First-principles data

| Compound | Space group | Functional | E_f [eV/atom] |
|---|---|---|---|
| tetragonal GaZn₂AuSr | I4mm, #107 | MACE-MPA-0 (machine-learned potential) | -0.44 |